Calculated properties

B3LYP-D4/C-PCM run on ZrF3-OSi(OH)3(aq), before any attack on the bond shown by the dash finished: Zr–O(leaving group) distance = 1.943 Å
B3LYP-D4/C-PCM run on intermediate 1 in the scission of the Zr-O bond of ZrO2 (cluster model Zr(OH)2F-OZr(OH)3) by H3PO4 in an aqueous medium, 3 further explicit waters, etchant at 1 mol/L, a path on which the metal first binds the new group; at this point: with the bond whole and a new group other than water on the metal finished: Zr–O(leaving group) distance = 1.973 Å